Computed values

compound & case & method & remark & solute-induced change in the work of separation per solute atom in the Rice-Wang model, solute staying where cleavage leaves it (negative = embrittling) [eV] \\
\hline
O at the Σ5 (210)[001] symmetric tilt grain boundary in fcc Ag & one solute atom per 0.75 nm² & RPBE & only its sign in r2SCAN was checked against measurements & -0.36 \\